{"compound": "clean AlAs(110)", "system": "gain peak (mostly the symmetric C-H stretch of CH3 bonded to C) in the infrared difference spectrum (after less before, reacting groups only, field normal to the surface, 20 cm-1 line width) of the step AsH2C(CH3)3(g) → AsHC(CH3)3* + H* (at two bonded surface atoms (bare Al and bare As)), 1.4 nm² cell", "method": "r²SCAN+rVV10", "remark": "the product may have lower forms", "ω_harm [1/cm]": 2988}
{"compound": "MFM capacitor of tetragonal (P4mm) KNbO₃ (001) with its Co-terminated CoAl(001) top and bottom electrodes shorted", "system": "17 cation planes thick, ending in KO, CsCl-type CoAl strained to fit the film, abrupt single-domain model", "method": "r²SCAN+rVV10", "remark": "not checked against measurements; sensitive to spin; carriers spilled into the film in r2SCAN+rVV10, so barriers and fields reflect a pinned band edge, not the interface", "D (mid-film) [μC cm⁻²]": 26.3}
{"compound": "tetragonal (P42/nmc) HfO2 with Si on 12.5% of the cation sites, with the dopants filling adjacent cation planes in turn, normal to the polar phase's a axis", "system": "stress-free, Hf28Si4O64 cell", "method": "LDA", "remark": "not checked against measurements; the tetragonal cell is distorted, and is tetragonal only on average", "min(apc, bpc, cpc) [Å]": 4.995, "bpc (apc ≤ bpc ≤ cpc) [Å]": 5.029, "largest pseudocubic lattice parameter [Å]": 5.063}
{"compound": "the gas-phase ion-pair formation e⁻ + SiH2I2 → SiHI2⁺ + H⁻ + e⁻", "method": "r²SCAN-D4//ωB97X-D3(BJ)", "remark": "not checked against measurements", "0 K thermochemical threshold energy [eV]": 10.27}
{"compound": "NiAs-type CuSn", "method": "GGA-PBEsol", "remark": "not checked against measurements", "(ρ₀λ)_a, constant mean free path [×10⁻¹⁶ Ω m²]": 8.52, "resistivity–mean free path product for transport along c, constant-λ approximation [×10⁻¹⁶ Ω m²]": 10.1, "directionally averaged resistivity–mean free path product, constant-λ approximation [×10⁻¹⁶ Ω m²]": 8.99}
{"compound": "the gas-phase dissociative ionization e⁻ + C5Me5 → C9H12 (SMILES CC1=C(C)C(C)=C(C)[C]1) + CH3⁺ + 2 e⁻", "system": "parent molecule: pentamethylcyclopentadienyl radical", "method": "r²SCAN-D4//ωB97X-D3(BJ)", "remark": "not checked against measurements", "0 K thermochemical threshold energy [eV]": 14.34}
{"compound": "fluorinated Y₂O₃(111) surface of the bixbyite phase at a F coverage of 3.1 nm⁻²", "system": "reaction Y(hfac)2* + F* + Hhfac(g) → Y(hfac)3* + HF(g) at a top Y atom (originally bonded to 3 O and 3 F), 1.94 nm² cell", "method": "rev-vdW-DF2//r²SCAN+rVV10", "remark": "not checked against measurements; a state may be metastable", "reaction energy of the ligand uptake step [eV]": 1.06}
{"compound": "gas-phase reaction WMe6 + NH3 → WMe5(NH2) + CH4", "method": "ωB97M(2)//PBE0-D3(BJ)", "remark": "not checked against measurements; the barrier from the reactants' complex may be much higher", "single-step enthalpy of the transition state relative to separated reactants at 298 K [kJ/mol]": 57.1}